underdense amorphous InGaZnO₄ of density 4.75 g/cm³, Ga atom (bonded to 4 O; 3.66 Å from the defect) at interstitial H (charge -1; as H on metal; nearest metals In at 1.8 Å, Ga at 3.0 Å, Ga at 3.0 Å, In at 3.0 Å and Zn at 3.1 Å) by HSE06 on r2SCAN geometries (remark: such values missed their lab check; a learned potential made the glass; usually not the lowest form at this charge) -> ⁷¹Ga C_Q 20.7 MHz